Computed values

Within r2SCAN+SOC, a neutral strontium vacancy defect (site 1 of 2) in LiSr$_3$Ru$_2$O$_9$ in P$\bar{3}$ (45-atom cell) is found to have an average DOS within approximately ±0.4 eV of the Fermi level of 0.533 states/eV per atom. Neutral antisite hafnium on the zirconium sublattice (next to 4 C and 2 N) in HfZrCN in I$\bar{4}$m2 (32-atom cell) was studied in HSEsol, where its average DOS within approximately ±0.4 eV of the Fermi level equals 0.199 states/eV per atom. The (001) surface of SrLa$_2$SnO$_6$ in P2$_1$/c (9.0 Å film) was studied in DFT (PBEsol), where its E$_{surf}$ equals 0.9 J m-2. The (110) surface of CrMn$_2$Ni in Fm$\bar{3}$m (4.0 Å film) was studied in DFT (PBEsol) (remark: doubtful), where its E$_{surf}$ equals 2.4 J m-2. A cobalt-for-platinum substitution in TaPt$_2$ in I4/mmm (1 in 18) was studied in SOGGA11 (remark: doubtful: it includes the strain energy of another functional's geometry), where its substitution energy E$_{sub}$ equals 1.0 eV. Within DFT (r2SCAN), the (100) surface of MnCo$_5$Ga$_2$ in I4/mmm (8.0 Å film) is found to have a work function Φ of 4.8 eV. Ga substituting for Zn (site 2 of 3) in ScHf2Zn9 in C2/m (1 in 27) was studied in r2SCAN+SOC (remark: doubtful: it includes the strain energy of another functional's geometry), where its substitution energy E$_{sub}$ equals -0.1 eV. The (11-20) surface of MgCd3S2Se2 in R3m (10.5 Å film) was studied in DFT (PBEsol), where its conduction band minimum below the vacuum level equals 4.2 eV. Within DFT (r2SCAN), Au substituting for Cu (site 3 of 4) in NiCu3 in R-3m (4.17% Au) is found to have a lattice parameter a of 2.521 Å, a lattice constant c of 49.48 Å, an average bond length at the dopant site (12 nearest neighbors) of 2.573 Å and a ΔV$_{atom}$/V$_{atom}$ of 2.020 %. Within DFT (LDA), an ultrathin sheet of HfZr$_2$TiS$_8$ in Pm (2 layers) is found to have a conduction band minimum below the vacuum level of 5.8 eV. Within DFT (PBEsol), a (0001)-cut slab of Fe (about 8 Å thick, with Ni for the outermost Fe) is found to have a separation of the outermost nuclei along the surface normal of 6.148 Å and a first-neighbor distance from a substitutional site to the film's host atoms of 2.430 Å. Within optB88-vdW, HfZrTaTe$_6$ in Cm (remark: doubtful: it includes the strain energy of another functional's geometry) is found to have an E$_{form}$ of -0.7 eV atom⁻¹.